DFT results

Crystal  System  Method  Remark  Result
monoclinic HfO<sub>2</sub>  Nb<sub>Hf</sub>-Y<sub>Hf</sub> pair, charge +1, spin 1/2, about C1 symmetry, nucleus: O with 3 Hf at 2.06 to 2.17 Å, 2.62 Å from the atom with the most spin  PBEsol on HSE06 geometries  -  ¹⁷O hyperfine coupling (A<sub>xx</sub> + A<sub>yy</sub> + A<sub>zz</sub>)/3 -9.18 MHz; anisotropic ¹⁷O hyperfine coupling constant b (A∥ = a + 2b) -17.3 MHz; ¹⁷O quadrupolar coupling constant C<sub>Q</sub> -1.50 MHz; ∫(ρ↑ − ρ↓) dV over the atom's Voronoi cell 0.112 electrons
(101)-oriented α-cristobalite SiO<sub>2</sub> with a single-silanol surface concentration of 4.9 × 10¹⁴ cm⁻²  C atom (in CHNiO2; bonded to H, 2 O and Ni) of the adsorbed product of the step O-Ni(C5H5)* + HCOOH → O-Ni(O2CH)* + CpH (earlier: NiCp2 binds at O-H and loses Cp as CpH), adsorbate coverage of 0.61 per nm²  r2SCAN ΔSCF on r2SCAN+rVV10 geometries  its lab check passed, but had no case like this; the product may have lower forms; less sure, as electrons probably drifted into a level that the hole pulls down  C 1s core ionization energy (relative to the vacuum level of the surface with no adsorbate, calibrated using one experimental peak) 294.48 eV
bare GaN(10-10)  ordered monolayer of the phosphonic acid C11H25O4P (R-PO(OH)2 → RPO3H* + H*, R = 11-hydroxyundecyl, H* on a surface anion), 2.43 molecules per nm², 2 per cell  r2SCAN+rVV10 on rev-vdW-DF2 geometries  this kind of calculation missed its lab check; such changes were mostly too negative; protons moved, so the layer isn't quite the equation's product  ΔWF upon coating (vacuum-level offset, band bending not included) 1.88 eV
elementary step SiI<sub>2</sub>N(CH<sub>3</sub>)<sub>2</sub>* → N(CH<sub>3</sub>)<sub>2</sub>* + SiI<sub>2</sub>* over Si/Ti-terminated C54-TiSi<sub>2</sub>(131) with lattice axes ordered a < b < c  -  harmonic transition-state theory on r2SCAN+rVV10//rev-vdW-DF2  the same calculation in rev-vdW-DF2 missed its lab check on barriers; further bonds break past the saddle  log10 of the site-normalized backward rate constant in s⁻¹ at unit coverages, 300 °C 7.1
the gas-phase protolysis Nb(N(CH3)2)5 + H2O2 → Nb(N(CH3)2)4(OOH) + HN(CH3)2  -  PW6B95-D3(BJ)//ωB97X-D3(BJ)  the same calculation in ωB97M-V missed its lab check on activation energies; part of the path wasn't followed, so the barrier may be higher  enthalpic barrier at 298 K from infinitely separated reactants along the singlet reaction path -22.2 kJ/mol
chromium substituting for molybdenum next to one hydrogen adatom in free-standing monolayer 2H-MoTe<sub>2</sub>  -  DFT-HSE06  the same atoms are lower as another defect; such sites, shapes and spins missed their lab check  nearest-neighbour H–Te distance in charge state -1 1.70 Å; height of the H atom above the outermost atomic plane (q = -1) 1.32 Å; Bader charge of H for the defect in charge state -1 -0.25 e; nearest-neighbour Cr–Te distance in charge state -2 2.62 Å; Bader charge of Cr for the defect in charge state -2 0.87 e; nearest-neighbour H–Te distance in charge state -2 1.70 Å
the first transition state in the aqueous oxidation of the Si-H bond of SiH2(OH)-H by HO2⁻  3 further explicit waters, etchant at 1 mol/L, multistep oxidation; at this point: Si-O forms  B3LYP-D4/C-PCM  -  r(Si–H_leaving) 1.484 Å; imag. freq. (abs. value) 88 cm^-1; interatomic distance r(Si-O) for the developing bond 2.478 Å; angle between the forming bond and the leaving-group bond 75 degrees
3C-SiC  point defect Ag<sub>Si</sub>, 3C polytype, charge -1, spin 1, about C3v symmetry, nucleus: Si with 4 C at 1.81 to 1.90 Å, 3.8 Å from the atom with the most spin, mean of 3 alike  PBEsol on HSE06 geometries  the isotropic part lacks core polarization  ²⁹Si a<sub>iso</sub> -3.02 MHz; anisotropic HF interaction constant b for ²⁹Si (defined by A∥ = a + 2b) -0.41 MHz